Simulation summary

Task: estimate the HSE06 on r2SCAN geometries result for an In atom (neighbours O at 2.07, 2.08, 2.15, 2.19 and 2.30 Å; nearest metal Ga at 3.04 Å; 4.04 Å from the defect) at an O vacancy (charge +1; the missing O was bonded to 1 In, 1 Ga and 1 Zn; nearest metals Ga at 1.9 Å, In at 2.1 Å, Zn at 2.2 Å, Ga at 3.6 Å and Ga at 3.7 Å) in amorphous InGaZnO4 generated with a cooling rate of 3 K/ps (remark: a learned potential made the glass; this form is never the stable one in HSE06).
Answer: local s spin magnetization inside the PAW sphere 0.002 electrons, p component of the local spin magnetization in the PAW sphere 0.000 electrons and on-site d spin population (PAW sphere) 0.000 electrons